First-principles data

[HSE06] PbVO₃Cl (Pnma, orthorhombic), (001) slab, film thickness 10.7 Å: surface energy per unit area = 0.2 J/m²
[r2SCAN] Ba₂SrGe₆ (Immm, orthorhombic), (100) slab, film thickness 9.3 Å: average nearest-neighbour interatomic distance = 2.693 Å, distance between the top and bottom atomic planes of the slab = 7.310 Å, shortest interatomic contact = 2.389 Å
[HSE06] ordered In₀.₂Ga₀.₂Al₀.₆As (Cm, monoclinic), (010) slab, film thickness 4.1 Å: electron affinity χ = 3.4 eV
[r2SCAN+rVV10] Ge₃S₂I₂ (C2/m, monoclinic): formation energy per atom = -0.4 eV/atom